Calculated properties

r²SCAN run on underdense amorphous InGaZnO4 of density 5.53 g/cm³, In atom (bonded to 5 O; 3.99 Å from the defect) at an O vacancy (charge 0; the missing O was bonded to 1 In, 1 Ga and 2 Zn; nearest metals In at 1.9 Å, Zn at 2.0 Å, Zn at 2.2 Å, Ga at 2.3 Å and Zn at 3.6 Å) (remark: not checked against measurements; a learned potential made the glass; with the core hole its sign may differ) finished: ΔEB(In 1s, initial state) with respect to the pristine-film In average = -0.06 eV, In 1s BE shift (initial state only, same atom, defective minus pristine) = 0.33 eV